Computed values

formula; space group; method; remark; E_mix (ref. Rb₃BiS₄ and Rb₃AsS₄, both I4̄3m) [meV/atom]
cubic BiRb₆AsS₈; P4̄3m; r2SCAN; doubtful: the cell and its end members may not have kept one structure; 2.447